Computed values

| Compound | Space group | Case | Method | Remark | Result |
|---|---|---|---|---|---|
| diamond-cubic Ge | Fd-3m | C on Ge's site next to interstitial F, at the measured lattice, charge -1, C2v symmetry, atom: the defect's F, with 4 Ge and 1 C as neighbours | r2SCAN | the cell may be too small | ωE (stiffest axis, all other atoms clamped) 242 1/cm; middle principal Einstein frequency of the atom with the rest of the lattice held fixed 238 1/cm; lowest vibrational wavenumber from the single-atom partial Hessian (all other atoms frozen) 227 1/cm |
| hexagonal La2O3 | P-3m1 | Al on La's site next to a vacancy of O, charge +1, at a 6-fold site of O, C1 but nearly Cs symmetry, atom: the defect's Al, with 4 O as neighbours | r2SCAN | - | ωE (stiffest axis, all other atoms clamped) 501 1/cm; middle principal Einstein frequency of the atom with the rest of the lattice held fixed 499 1/cm; lowest vibrational wavenumber from the single-atom partial Hessian (all other atoms frozen) 448 1/cm |
| diamond cubic silicon | Fd-3m | Au_Si-Li_i, charge 0, C3v symmetry, atom: the defect's Li, with 9 Si and 1 Au as neighbours | r2SCAN | the ground state's spin is unsure | ωE (stiffest axis, all other atoms clamped) 440 1/cm; middle principal Einstein frequency of the atom with the rest of the lattice held fixed 391 1/cm; lowest vibrational wavenumber from the single-atom partial Hessian (all other atoms frozen) 390 1/cm; ωE (stiffest axis, all other atoms clamped, 64-site cell, 1 k-point) 438 1/cm |
| zinc-blende ZnSe | - | In_Zn-Li_Zn, charge 0, Cs symmetry, atom: the defect's Li, with 4 Se as neighbours | r2SCAN | - | ωE (stiffest axis, all other atoms clamped) 392 1/cm; middle principal Einstein frequency of the atom with the rest of the lattice held fixed 387 1/cm; lowest vibrational wavenumber from the single-atom partial Hessian (all other atoms frozen) 357 1/cm |
| 4H-silicon carbide | P63mc | Sc_Si-O_i, 4H polytype, charge +1, C1 but nearly Cs symmetry, atom: the defect's O, with 1 C, 1 Si and 1 Sc as neighbours | r2SCAN | the ground state's spin is unsure | ωE (stiffest axis, all other atoms clamped) 912 1/cm; middle principal Einstein frequency of the atom with the rest of the lattice held fixed 600 1/cm; lowest vibrational wavenumber from the single-atom partial Hessian (all other atoms frozen) 273 1/cm |
| wurtzite AlN | P63mc | P on Al's site, charge -2, Cs symmetry, atom: the defect's P, with 2 N and 2 Al as neighbours | RPBE at r²SCAN's lattice | - | ωE (stiffest axis, all other atoms clamped) 386 1/cm |
| 2H-tungsten disulfide | P63/mmc | Cl_S-H_i, 2H polytype, at the measured lattice, charge 0, Cs symmetry, atom: the defect's H, with 1 W and 1 Cl as neighbours | r2SCAN | - | ωE (stiffest axis, all other atoms clamped) 2332 1/cm; middle principal Einstein frequency of the atom with the rest of the lattice held fixed 772 1/cm; lowest vibrational wavenumber from the single-atom partial Hessian (all other atoms frozen) 625 1/cm |
| rutile tin dioxide | - | N_O-Zn_Sn, charge +3, C1 symmetry, atom: the defect's N, with 2 O as neighbours | r2SCAN | - | ωE (stiffest axis, all other atoms clamped) 975 1/cm; middle principal Einstein frequency of the atom with the rest of the lattice held fixed 947 1/cm; lowest vibrational wavenumber from the single-atom partial Hessian (all other atoms frozen) 331 1/cm |
| rutile GeO2 | P42/mnm | Ga on Ge's site next to N on O's site, charge +4, C1 symmetry, atom: the defect's N, with 2 O as neighbours | r2SCAN | - | ωE (stiffest axis, all other atoms clamped) 988 1/cm; middle principal Einstein frequency of the atom with the rest of the lattice held fixed 949 1/cm; lowest vibrational wavenumber from the single-atom partial Hessian (all other atoms frozen) 427 1/cm |
| hexagonal boron nitride | - | C_B-N_B, at the measured lattice, charge 0, C1 symmetry, atom: the defect's C, with 3 N as neighbours | r2SCAN | - | ωE (stiffest axis, all other atoms clamped) 1296 1/cm; middle principal Einstein frequency of the atom with the rest of the lattice held fixed 1063 1/cm; lowest vibrational wavenumber from the single-atom partial Hessian (all other atoms frozen) 676 1/cm |
| 2H-WSe2 | P63/mmc | Cl on Se's site next to a vacancy of W, 2H polytype, at the measured lattice, charge 0, C1 but nearly Cs symmetry, atom: the defect's Cl, with 2 W as neighbours | r2SCAN | the ground state's spin is unsure | ωE (stiffest axis, all other atoms clamped) 285 1/cm; middle principal Einstein frequency of the atom with the rest of the lattice held fixed 274 1/cm; lowest vibrational wavenumber from the single-atom partial Hessian (all other atoms frozen) 192 1/cm |
| zinc-blende SiGe | F-43m | B on Si's site next to interstitial O, an ordered alloy, charge -1, C1 but nearly Cs symmetry, atom: the defect's O, with 1 Si and 1 Ge as neighbours | r2SCAN | the structure may be metastable in r2SCAN | ωE (stiffest axis, all other atoms clamped) 920 1/cm; middle principal Einstein frequency of the atom with the rest of the lattice held fixed 265 1/cm; lowest vibrational wavenumber from the single-atom partial Hessian (all other atoms frozen) 126 1/cm |